Simulation summary

HfZrO4 [Pc], Ga on Hf's site next to La on Hf's site, polar orthorhombic phase, Hf and Zr in alternate (001) planes, charge -1, spin 1/2, about C1 symmetry, nucleus: Zr with 7 O at 2.05 to 2.24 Å, 2.24 Å from the atom with the most spin by hybrid DFT (HSE06) (remark: this charge is never the stable one) => quadrupolar coupling constant of ⁹¹Zr -18.4 MHz, η 0.89, site spin magnetisation (Voronoi-cell integration) -0.015 electrons, site-projected net spin of s character (PAW sphere) -0.003 electrons, p-projected spin magnetization within the atom's PAW sphere -0.001 electrons, atomic d spin population ρd (PAW sphere) -0.011 electrons
m-ZrO2, Si at the Zr position next to C at the O position, charge +3, spin 1/2, on the O site with 3 Zr at a mean 2.09 Å, about C1 symmetry, nucleus: Zr with 7 O at 2.03 to 2.35 Å, 3.37 Å from the atom with the most spin by DD-PBE0 on HSE06 geometries => quadrupolar coupling constant of ⁹¹Zr -35.7 MHz, site spin magnetisation (Voronoi-cell integration) 0.010 electrons
alpha-Al2O3 [R-3c], Zr at the Al position next to Hf at the Al position, charge +1, spin 1/2, about C3 symmetry, nucleus: Zr with 6 O at 2.02 to 2.18 Å, part of the defect and with the most spin by PBEsol on HSE06 geometries (remark: not checked against measurements) => quadrupolar coupling constant of ⁹¹Zr -12.6 MHz
zircon-type ZrSiO4, interstitial H atom, charge 0, spin 1/2, about C1 symmetry, nucleus: Zr with 8 O at 2.16 to 2.34 Å and 1 H at 2.53 Å, with the most spin by DD-PBE0 on HSE06 geometries (remark: not checked against measurements; this charge is never the stable one) => quadrupolar coupling constant of ⁹¹Zr -52.1 MHz